Computed values

When an O atom (bonded to 2 In, 1 Ga and 1 Zn; 3.42 Å from the defect) at an O vacancy (charge 0; the missing O was bonded to 1 In and 2 Ga; nearest metals Ga at 1.5 Å, In at 1.9 Å, Ga at 2.7 Å, Zn at 3.2 Å and Zn at 3.3 Å) in low-density amorphous InGaZnO$_{4}$ (4.75 g/cm³) is calculated with HSE06 on r²SCAN geometries (remark: such values missed their lab check; a learned potential made the glass), the quadrupole coupling C_Q of ¹⁷O is 3.96 MHz.